{"formula": "diamond cubic Si", "sg": "Fd-3m", "case": "interstitial N, charge 0, Cs symmetry, local vibrational mode: the highest of 4", "xc": "DFT-r2SCAN", "fractional contribution of the defect's nitrogen atom to the kinetic energy of the mode": 0.77, "kinetic energy distribution (KED) fraction for one silicon atom 1.73 Å from the defect's nitrogen": 0.14, "kinetic energy distribution (KED) fraction for one silicon atom 1.76 Å from the defect's nitrogen": 0.06, "kinetic energy distribution (KED) fraction for one silicon atom 1.78 Å from the defect's nitrogen": 0.04, "angle between ⟨111⟩ and the displacement of the defect N atom [degrees]": 3}
{"formula": "α-Al2O3", "sg": "R-3c", "case": "C on Al's site next to interstitial H, charge +2, C1 symmetry, local vibrational mode: the 5th highest of 6, a bend or wag of H across its bond to O", "xc": "DFT-r2SCAN", "remark": "may depend on the cell's size and k-points", "fractional contribution of the defect's hydrogen atom to the kinetic energy of the mode": 0.91, "modal KE fraction (O neighbour, 1.01 Å from defect H)": 0.06, "polar angle θ of the displacement relative to c (defect H) [degrees]": 88}